Calculated properties

Compound  Space group  Theory  Mean electron mass [electron masses]
AgBSe$_2$  No. 2  HSE06+D3  0.39